Computed values

formula, case, method, quadrupole coupling eQVzz/h of ⁶⁷Zn [MHz], net spin on the atom (in its Voronoi cell) [electrons]
ZnO, "Cu_Zn-Li_Zn complex, charge 0, spin 1, about Cs symmetry, nucleus: Zn with 4 O at 1.95 to 2.04 Å, 3.23 Å from the atom with the most spin, mean of 2 alike", r²SCAN on HSE06 geometries, 11.1, 0.008